Simulation summary

compound & system & functional & remark & result \\
\hline
SiO2 on Si(001) (model 3) & Si dangling bond (backed by three Si, a centre of the Pb family) with added Br near the interface, 0.9 Å into the Si from interface 1 & hybrid DFT (HSE06) & one site in one model & M$_{tot}$ (spin) for charge state 0 0.00 Bohr magnetons; length of the shortest bond formed by the Br atom, with Si, charge state 0 2.232 Å; Q(Br) from IAO analysis, charge state 0 -0.19 e \\
O at an interstitial site near the interface between (11$\bar{2}$0)-oriented 4H-SiC and its SiO$_2$ overlayer & 1.7 Å into the 4H-SiC from interface 2, bonded to 3 Si at charge +2, bonded to 1 C + 1 Si at charge -2 & hybrid DFT (HSE06) & one site in one model & M$_{tot}$ (spin) for charge state -2 0.00 Bohr magnetons; length of the shortest bond formed by the O atom, with C, charge state -2 1.429 Å; Q(O) from IAO analysis, charge state -2 -0.66 e \\
N vacancy near the Si$_3$N$_4$/polar-Al$_{0.25}$Ga$_{0.75}$N interfaces & Al$_{0.25}$Ga$_{0.75}$N(0001) metal face/a-Si$_3$N$_4$ interface 1, 5.0 Å into the Si$_3$N$_4$, at a site bonded to 3 Si & hybrid DFT (HSE06) & one site in one model; its rebonding leaves an atom further out short of a bond & M$_{tot}$ (spin) for charge state +3 0.00 Bohr magnetons; shortest Si–Si internuclear distance across the vacancy with defect charge q = +3 3.10 Å \\
near-interface N_O plus F in an a-SiO$_2$/a-InGaZnO$_4$ stack & d$_{int}$ = 1.3 Å (in a-InGaZnO$_4$, from interface #1) & hybrid DFT (HSE06) & one site in one model; its depth differs with its charge & M$_{tot}$ (spin) for charge state -1 1 Bohr magnetons; Hirshfeld spin population of the most spin-polarized atom, N, charge state -1 0.80 Bohr magnetons \\
vacancy on the Ga site near the interface of Al$_2$SiO$_5$ and GaN (0001) & 6.1 Å into GaN from interface 1, Ga-face GaN (0001) / Al$_2$SiO$_5$, 4-fold N coordination & hybrid DFT (HSE06) & one site in one model & M$_{tot}$ (spin) for charge state -3 0.00 Bohr magnetons; shortest N–N internuclear distance across the vacancy with defect charge q = -3 3.50 Å \\
a Ga vacancy near the interface of SiO2 on the polar faces of GaN & 3.9 Å into the GaN from interface 2, the N face, (000-1), of GaN against SiO2, at a site bonded to 4 N & hybrid DFT (HSE06) & one site in one model & M$_{tot}$ (spin) for charge state -3 0.00 Bohr magnetons; shortest N–N internuclear distance across the vacancy with defect charge q = -3 3.46 Å \\
F at a regular Si–Si bond near the interface of SiO$_2$ on Si$_{0.75}$Ge$_{0.25}$(001) held at the Si lattice constant by strain & z = 1.6 Å into Si$_{0.75}$Ge$_{0.25}$, with z = 0 at interface 1 & hybrid DFT (HSE06) & one site in one model & M$_{tot}$ (spin) for charge state +1 0.00 Bohr magnetons; length of the shortest bond formed by the F atom, with Si, charge state +1 1.790 Å; Q(F) from IAO analysis, charge state +1 -0.47 e \\
N on O's site near the interface of amorphous HfO2 on amorphous In3GaZn2O8 & 2.6 Å into the amorphous In3GaZn2O8 from interface 1, at a site bonded to 3 In + 1 Zn & hybrid DFT (HSE06) & one site in one model; its depth differs with its charge & M$_{tot}$ (spin) for charge state +3 0.00 Bohr magnetons; length of the shortest bond formed by the N atom, with O, charge state +3 1.416 Å; Q(N) from IAO analysis, charge state +3 -0.18 e \\